DFT results

Compound & System & Theory & Remark & E$_{vac}$ − E$_{VBM}$ [eV] \\
\hline
PtTe$_2$ & sheet & HSEsol & - & 5.1 \\
Hf2ZrS2Se4 & sheet, +2.25% uniaxial strain in its plane, at right angles to a shortest lattice vector, other dimensions held & r2SCAN+rVV10 & doubtful & 6.2 \\